{"formula": "zinc-blende BeS", "sg": "F-43m", "xc": "r²SCAN", "theoretical density [g/cm³]": 2.35, "E_compound − E_competing phases [meV per atom]": -1225, "cohesion energy [eV per atom]": 4.59, "measured": "density 2.36 g/cm³ (cubic, 298 K), cohesive energy 200 kcal/mol (four-coordinate structure)"}
{"formula": "AlGaP2", "sg": "P63mc", "xc": "r²SCAN", "theoretical density [g/cm³]": 3.23, "E_compound − E_competing phases [meV per atom]": 5, "cohesion energy [eV per atom]": 3.93}
{"formula": "Zr4O5N2", "sg": "I4cm", "xc": "r²SCAN", "theoretical density [g/cm³]": 5.97, "E_compound − E_competing phases [meV per atom]": 1, "cohesion energy [eV per atom]": 7.36}
{"formula": "La2Mg", "sg": "I4/mmm", "xc": "r²SCAN", "theoretical density [g/cm³]": 4.93, "cohesion energy [eV per atom]": 3.28, "electronic density of states at the Fermi level N(EF) [per eV per atom]": 0.69}
{"formula": "IrSbTe", "sg": "P213", "xc": "r2SCAN+D4", "theoretical density [g/cm³]": 11.06, "measured": "density 11.2 g/cm³ (pyrite type, 298 K, ordered, X-ray density)"}
{"formula": "Fe12O13", "sg": "P-1", "xc": "r2SCAN+U", "theoretical density [g/cm³]": 5.63, "E_compound − E_competing phases [meV per atom]": 40}
{"formula": "NbCuO3", "sg": "C2/m", "xc": "r2SCAN+U", "theoretical density [g/cm³]": 4.94, "E_compound − E_competing phases [meV per atom]": 23}
{"formula": "InY2Te4", "sg": "R-3m", "xc": "optB86b-vdW", "theoretical density [g/cm³]": 5.70, "E_compound − E_competing phases [meV per atom]": 86, "electronic density of states at the Fermi level N(EF) [per eV per atom]": 0.60}
{"formula": "RuZr7Sc", "sg": "R3", "xc": "r²SCAN", "theoretical density [g/cm³]": 6.56, "E_compound − E_competing phases [meV per atom]": 47, "cohesion energy [eV per atom]": 5.69, "electronic density of states at the Fermi level N(EF) [per eV per atom]": 1.19}
{"formula": "NdAsSe", "sg": "Pnma", "xc": "r2SCAN+rVV10", "theoretical density [g/cm³]": 6.84, "E_compound − E_competing phases [meV per atom]": -85, "electronic density of states at the Fermi level N(EF) [per eV per atom]": 0.00}
{"formula": "NiCoMn6Th2P24", "sg": "R-3", "xc": "r²SCAN", "theoretical density [g/cm³]": 5.63, "E_compound − E_competing phases [meV per atom]": 45, "cohesion energy [eV per atom]": 4.12, "electronic density of states at the Fermi level N(EF) [per eV per atom]": 0.10}
{"formula": "ThSe", "sg": "Fm-3m", "xc": "r²SCAN", "theoretical density [g/cm³]": 9.84, "cohesion energy [eV per atom]": 5.95, "electronic density of states at the Fermi level N(EF) [per eV per atom]": 0.72, "measured": "density 10.18 g/cm³ (NaCl type, X-ray density, X-ray diffraction)"}
{"formula": "PtTe", "sg": "P63mc", "xc": "r2SCAN+D4", "theoretical density [g/cm³]": 11.20, "E_compound − E_competing phases [meV per atom]": 29, "electronic density of states at the Fermi level N(EF) [per eV per atom]": 0.46}
{"formula": "pyrochlore Sn2Pr2O7", "xc": "r2SCAN+rVV10", "theoretical density [g/cm³]": 6.95, "E_compound − E_competing phases [meV per atom]": -127}
{"formula": "VMnO4", "sg": "C2/m", "xc": "r2SCAN+U", "theoretical density [g/cm³]": 3.95, "E_compound − E_competing phases [meV per atom]": 18}
{"formula": "LiNa2P7", "sg": "P-1", "xc": "r²SCAN", "theoretical density [g/cm³]": 1.92, "cohesion energy [eV per atom]": 3.14}